Computed values

CH3-functionalized a-SiO2 with 4.1 Si-CH3 sites per nm², C atom (in C5H2F6O2; bonded to H and 2 C) of reacted hexafluoroacetylacetone (enol) (turned into C6H5F6O2 (with CH3 from the slab, on Si)), coverage 0.69 per nm² | r2SCAN+rVV10 (remark: one small patch, and a learned potential made the glass; other products may be lower) | bond length d(C-H): 1.08 angstrom | length of the shortest carbon–carbon bond: 1.34 angstrom | maximum C–C bond length: 1.50 angstrom | height relative to the topmost heavy atom of the surface before adsorption: 0.1 angstrom
α-alumina, hydrogen interstitial neighboring a carbon-on-aluminum substitution, charge 0, C3 symmetry | PBEsol at r2SCAN's lattice | d(C–H) at the defect: 1.058 angstrom
Ru(0001) surface with a 1/4 ML p(2×2) oxygen adlayer in hcp hollow sites, C atom (bonded to 3 H and C) of intact adsorbed EtOH, coverage 0.99 per nm² | r2SCAN+rVV10 | bond length d(C-H): 1.09 angstrom | C-C bond distance: 1.51 angstrom | height relative to the topmost heavy atom of the surface before adsorption: 2.6 angstrom
pristine AlN(10-10), C atom (in C3H7O; bonded to H, O and 2 C) of reacted iPrOH (split into C3H7O (on Al) and H (on N)), coverage 1.08 per nm² | r2SCAN+rVV10 (remark: other products may be lower) | bond length d(C-H): 1.10 angstrom | bond length d(C-O): 1.40 angstrom | length of the shortest carbon–carbon bond: 1.52 angstrom | maximum C–C bond length: 1.54 angstrom | height relative to the topmost heavy atom of the surface before adsorption: 2.6 angstrom
gaseous 1,5-cyclooctadiene (cod), C atom (bonded to H and 2 C; one of 4 alike), isolated molecule | r2SCAN+rVV10 | bond length d(C-H): 1.09 angstrom | length of the shortest carbon–carbon bond: 1.33 angstrom | maximum C–C bond length: 1.50 angstrom
bare W(110) surface, C atom (in CH3Ga; bonded to 3 H and Ga) of reacted GaMe3 (split into CH3Ga (on W) and 2 × CH3 (on W)), coverage 0.88 per nm² | r2SCAN+rVV10 (remark: other products may be lower) | bond length d(C-H): 1.09 angstrom | bond length d(C-Ga): 1.96 angstrom | height relative to the topmost heavy atom of the surface before adsorption: 3.9 angstrom
Mo(110) slab with a p(2×1) array of O adatoms in threefold-coordinated hollows (½ monolayer), C atom (bonded to 2 H and 2 C; 1.9 Å above the adsorbate-free surface's top heavy atom) of intact adsorbed 3-hexyne, coverage 0.89 per nm² | r2SCAN+rVV10 (remark: a bond of the surface opens) | bond length d(C-H): 1.09 angstrom | length of the shortest carbon–carbon bond: 1.52 angstrom | maximum C–C bond length: 1.53 angstrom
adsorbate-free β-Si3N4(0001), C atom (in C4H11NSi; bonded to 3 H and N; C-N 1.50 Å) of reacted SiMe3(NMe2) (split into C4H11NSi (on N and Si), H (on N) and CH3 (on Si)), coverage 0.67 per nm² | r2SCAN+rVV10 (remark: the surface is metastable, as it has a lower form; other products may be lower) | bond length d(C-H): 1.09 angstrom | height relative to the topmost heavy atom of the surface before adsorption: 2.4 angstrom